Crystal  Space group  Method  Remark  Formation enthalpy [eV atom⁻¹]
CaPS₃  R-3  r2SCAN+D3(BJ)  -  -1.27
InCu2Sb  Pmmm  r2SCAN  -  0.20
GaAlAs₂  P2₁/m  PBEsol  -  -0.18
ScCuS2  P3m1  HSE06  -  -1.51
CdZrZnSn  Pmmm  PBEsol  -  -0.31
InAl₂  C2/m  HSE06  doubtful: it relaxed to a cell whose proportions differ from the given one's by over 8%  0.14
Ag₂ZnGeTe₂Se₂  P1  r2SCAN  -  -0.30
PdCuGa4  P4/mmm  r2SCAN  -  -0.28
NiAg₂Zn₃  P4/mmm  HSE06  -  -0.11
Ba₂CaLaSb₂  P-4m2  PET-MAD-S 1.6 (machine-learned potential)  -  -1.04
Cd₂Be₂SSe₃  P3m1  TM  -  -0.59
CaGeP₂O₈  C2/m  PBEsol  -  -2.43
HfNb₃S₆  R-3  PBEsol  -  -1.19
PbGe₃  P-4m2  r2SCAN  -  0.17
Mg₂TeS  Cm  PBEsol  -  -1.08
Mg2CdSnTe4  P2/m  PBEsol  -  -0.53